Calculated properties

| Formula | Space group | System | Theory | Work function [eV] | experimental value |
|---|---|---|---|---|---|
| iron cobalt boride FeCoB | Fmmm | (1 1 3) surface plane | DFT-r2SCAN | 4.73 | - |
| Pr-Rh-Cu compound Pr2Rh2Cu | C2/c | (0 2 1) surface plane | DFT-r2SCAN | 3.14 | - |
| Sb2Te3 | R-3m | (01-18) surface | DFT (LDA) | 4.54 | Sb2Te3 (R-3m): work function = 4.45 eV |
| La-Mg-Bi compound La3MgBi5 | P6_3/mcm | (11-20) surface plane | r2SCAN+rVV10 | 3.75 | - |
| lanthanum nickel silicide LaNiSi2 | Cmcm | (1 0 0) surface plane, ISPIN = 1 | DFT-r2SCAN | 3.76 | - |
| Au-Tl compound AuTl8 | I4/mmm | (3 1 0) surface plane | DFT-r2SCAN | 3.52 | - |
| NaHgIn | Pnma | (111) surface | DFT-r2SCAN | 3.30 | - |
| DyMgAl | P-62m | (30-31) surface | DFT-r2SCAN | 3.72 | - |
| zirconium titanium nitride ZrTi3N4 | R-3m | (01-15) surface plane | DFT-r2SCAN | 2.67 | - |
| Cu5GeP (0 0 1) surface | P4/mmm | - | DFT-r2SCAN | 5.17 | - |
| zirconium aluminum oxide Zr6AlO | R-3 | (0001) surface plane | DFT-r2SCAN | 4.14 | - |
| MoB3 | R-3m | (10-12) surface | DFT-r2SCAN | 5.07 | - |
| rubidium gallium arsenide Rb3Ga2As2 | R-3m | (0001) surface plane | r2SCAN+rVV10 | 2.05 | - |
| RbB6 | Pm-3m | (100) surface | DFT-r2SCAN | 1.52 | - |
| Fe-Zn compound Fe2Zn | P-3m1 | (21-30) surface plane | DFT-r2SCAN | 4.51 | - |
| Ta-Mn-Al compound Ta2MnAl3 | R-3m | (12-32) surface plane | DFT-r2SCAN | 4.21 | - |
| Na-Cd compound Na8Cd | I4/mmm | (3 0 1) surface plane | r2SCAN+rVV10 | 2.97 | - |
| Tb2SeS (10-14) surface | R-3m | - | DFT-r2SCAN | 2.39 | - |
| ZrCuSn2 | P4/nmm | (113) surface | DFT-r2SCAN | 4.33 | - |
| Sc-Ir compound Sc3Ir | Pnma | (0 1 0) surface plane | DFT-r2SCAN | 2.97 | - |
| Li-Cu-Sn compound Li2CuSn | F-43m | (1 1 0) surface plane | DFT-r2SCAN | 4.01 | - |
| Th-Tl compound ThTl3 | Pm-3m | (1 1 1) surface plane | DFT-r2SCAN | 3.70 | - |
| hafnium silicide HfSi | Cmcm | (1 1 1) surface plane | DFT-r2SCAN | 4.21 | - |
| CaCu4P2 | P21/c | (20-1) surface | DFT-r2SCAN | 4.23 | - |